First-principles data

## solute Ta in host Cu (T = 410 °C)
VASP (PBE) results
relaxation volume per solute atom: 8.42 Å^3
attempt frequency: 3.97 THz
activation energy Q for solute diffusion: 1.75 eV
log10 of the solute diffusion coefficient in cm²/s: -15.02

## MoS2: monolayer MoS2 with 1 Cl and 1 H added, and 1 S removed, structure 472f86
r2SCAN meta-GGA results
E − E_start: -0.30 eV

## HoScCF2 (P3m1, no. 156)
r2SCAN meta-GGA results
remark: 4f levels left out
calculated bandgap: 1.4 eV

## Ni2RhZn2 (C2/m)
r2SCAN meta-GGA results
mass density: 9.59 g/cc
cohesive energy (E_coh): 3.69 eV/atom
total DOS at the Fermi energy: 0.705 per eV per atom